β-ZrF₄(100) surface, reaction Zr* + 4 F* + 4 Zn(C2H5)2(g) → Zr vacancy + Zr(C2H5)4(g) + 4 ZnF(C2H5)(g) at a top Zr atom (originally bonded to 6 F), cell area 1.54 nm² / HSE06-D3(BJ)//r2SCAN+rVV10 (remark: r2SCAN+rVV10 missed its lab check on which materials etch) / overall reaction energy per atom removed 8.07 eV
bulk solid AlF₃ [R-3c], etch reaction AlF3(s) + 3 CH3SH(g) → Al(SCH3)3(g) + 3 HF(g) / r2SCAN+rVV10 / overall reaction energy per atom removed 5.70 eV